Formula	Case	Theory	Remark	Result
Sn-substituted perovskite SrTiO3 (5 Sn on Ti sites per 8 formula units)	one quasi-random cell, stress-free, space group P1, pseudocubic axes a ≤ b ≤ c	PBEsol on r2SCAN+rVV10 geometries	not checked against measurements; its symmetry isn't settled	⟨Z*aa⟩ of Sn 4.42 e; bb component of the Born effective charge tensor averaged over Sn sites 4.42 e; average Born effective charge of Sn along the c axis 4.77 e; ⟨Z*aa⟩ of O -2.54 e; bb component of the Born effective charge tensor averaged over O sites -2.55 e; average Born effective charge of O along the c axis -2.58 e
periodic (001) heterostructure of rutile-structured TiO2 and SnO2	1 and 1 cation planes in turn, stress-free, space group Cmm2, the ideal rutile cell's axes a ≤ b	PBEsol on r2SCAN+rVV10 geometries	not checked against measurements	⟨Z*aa⟩ of Sn 5.03 e; bb component of the Born effective charge tensor averaged over Sn sites 5.03 e; average Born effective charge of Sn along the c axis 4.39 e; ⟨Z*aa⟩ of Ti 4.97 e; bb component of the Born effective charge tensor averaged over Ti sites 4.97 e; average Born effective charge of Ti along the c axis 7.05 e